Simulation summary

Crystal	Case	Method	Remark	Si 2p core-level binding-energy shift ΔE<sub>B</sub> from the average peak position inside the pristine silicon [eV]	Initial-state contribution to the Si 2p core-level shift relative to the mean line position inside the defect-free Si [eV]	ΔBE(Si 2p), final-state term, w.r.t. mean line inside defect-free Si [eV]
SiO<sub>2</sub>/Si(001) (model 3)	Si atom (bonded to 1 O at 1.61 Å, 1 F at 1.62 Å and 2 Si at 2.30 to 2.31 Å; bonded to the added F; 2.6 Å into the Si from the interface) at a regular Si-Si bond with added 2 F (charge 0; 0.6 Å into the Si from the interface) in a stack	PBEsol ΔSCF on HSE06 geometries	atoms' shifts narrowly missed their lab check; one small model of the interface; atoms move off their sites; the frozen core made Si's shifts 12% too large in test molecules	1.57	0.85	0.72